DFT results

Calculations on fluorite-type SiO<sub>2</sub> in Fm-3m, cubic with LDA yield an energy relative to the C2/c phase of 1033 meV per atom.